Crystal & System & Method & Remark & Result \\
\hline
Ge solute atom at the Σ9 (221) symmetric tilt grain boundary about the [11̄0] axis in body-centred cubic Mo & one solute atom per 0.89 nm² & PBEsol & only its sign in r2SCAN was checked against measurements & Rice-Wang change in the work of separation per solute atom (negative if embrittling) (solute at its most stable site on either fracture surface) -0.97 eV \\
La segregant at the coincidence interface between Cu(111) and β-Si₃N₄(0001) & one solute atom per 0.50 nm², matched at 9:1 surface cells, rotated by 0°, Si3N4 strained by -0.3% and -0.3% & r2SCAN & this method missed its lab check; an idealized interface, with no sites tried inside the Si3N4; the conductor would break within itself first; the fracture surfaces are metastable & Rice-Wang change in the work of separation per solute atom (negative if embrittling) (solute on the Cu fracture surface) -1.20 eV; change in the work of separation per area (solute on the Cu fracture surface) -0.39 J/m² \\
V at the Cu(111)/TaN(0001) coincidence interface with N-terminated WC-type TaN & one solute atom per 0.66 nm², matched at 4:3 surface cells, rotated by 30°, TaN strained by -0.6% and -0.6% & RPBE & the same calculation in r2SCAN missed its lab check; an idealized interface, with no sites tried inside the TaN; the two sides sheared, so it depends on the coverage; the fracture surfaces are metastable & Rice-Wang change in the work of separation per solute atom (negative if embrittling) (solute on the TaN fracture surface) -0.31 eV \\
germanium impurity at the CSL Σ9 (114)[11̄0] symmetric tilt boundary in fcc rhodium & one solute atom per 1.23 nm² & PBEsol & only its sign in r2SCAN was checked against measurements; the fracture surfaces are metastable & Rice-Wang change in the work of separation per solute atom (negative if embrittling) (solute at its most stable site on either fracture surface) -1.10 eV \\
Cu-for-Co substitution at the coincidence-site-lattice interface of CoSi₂(111) and 3C-SiC(111), both Si-terminated & one solute atom per 1.10 nm², matched at 9:13 surface cells, rotated by 13.9°, SiC strained by 1.5% and 1.5% & r2SCAN & this method missed its lab check; an idealized interface, with no sites tried inside the SiC & Rice-Wang change in the work of separation per solute atom (negative if embrittling) (solute on the CoSi2 fracture surface) -0.34 eV; change in the work of separation per area (solute on the CoSi2 fracture surface) -0.05 J/m² \\
Co substituting for Al at the Σ9 (221)[11̄0] symmetric tilt grain boundary in CsCl-type RuAl & one solute atom per 0.80 nm² & PBEsol & not checked against measurements; the fracture surfaces are metastable & Rice-Wang change in the work of separation per solute atom (negative if embrittling) (solute left where the cleavage finds it) 0.41 eV \\
interfacial Ni at coincident Mo(110)/TiN(001) & one solute atom per 0.84 nm², matched at 12:10 surface cells, rotated by 26.2°, TiN strained by -1.9% and -4.1% & RPBE & the same calculation in r2SCAN missed its lab check; an idealized interface, with no sites tried inside the TiN; the fracture surfaces are metastable & Rice-Wang change in the work of separation per solute atom (negative if embrittling) (solute on the Mo fracture surface) -0.43 eV \\
C54 TiSi₂(001)/bcc Ta(110) coincidence interface with Cl at a substitutional Si site & one solute atom per 1.18 nm², matched at 6:15 surface cells, rotated by 10.7°, Ta strained by 1.6% and 0.2%, with a the shortest axis and c the longest & r2SCAN & this method missed its lab check; an idealized interface, with no sites tried inside the Ta; the conductor would break within itself first & Rice-Wang change in the work of separation per solute atom (negative if embrittling) (solute on the TiSi2 fracture surface) -2.46 eV; change in the work of separation per area (solute on the TiSi2 fracture surface) -0.33 J/m² \\